Computed values

a-InGaZnO4, O atom (bonded to 2 In, 1 Ga and 1 Zn at 2.04 to 2.25 Å), defect-free quenched configuration #7
functional: LAK on r²SCAN geometries
remark: such values missed their lab check; a learned potential made the glass
quadrupole coupling C_Q of ¹⁷O: -2.37 MHz